Simulation summary

Compound, Space group, Method, Formation energy [eV per atom]
Sr2PdAuN, P4/mmm, r2SCAN, -0.5